crystal	system	functional	remark	etch product desorption energy [eV]
fivefold-coordinated site on the α-AlF<sub>3</sub> (01-12) surface	reaction Al(en)* + 3 F* → Al vacancy + AlF3(en)(g) (en = ethylenediamine) at a top Al atom (originally bonded to 5 F), surface area of 1.92 nm² per cell	HSE06-D3(BJ)//r²SCAN+rVV10	not checked against measurements	6.33
amorphous Al<sub>2</sub>O<sub>3</sub> with 7.2×10¹⁴ F atoms/cm²	reaction Al(C2H5)3* → Al vacancy + Al(C2H5)3(g) at a top Al atom (originally bonded to 2 O and 2 F), surface area of 1.11 nm² per cell	RPBE//r²SCAN+rVV10	not checked against measurements; a state may be metastable; one patch of a glass that a learned potential made; the surface is metastable, as it has a lower form	-0.08